| compound | symmetry | method | result |
|---|---|---|---|
| Co3Mn3V2O16 | P1 | r2SCAN+U | electron effective mass 25.00 m_e |
| SrLa2Ni4Ga2 | C2/m, No. 12 | r2SCAN | field gradient Vzz (Sr) -9.53 ×10²¹ V/m²; field gradient's asymmetry (Sr) 0.27; quadrupole coupling size (Sr) 70.3 MHz; highest NQR line (Sr) 11.6 MHz; field gradient Vzz (La) 8.25 ×10²¹ V/m²; field gradient's asymmetry (La) 0.53 |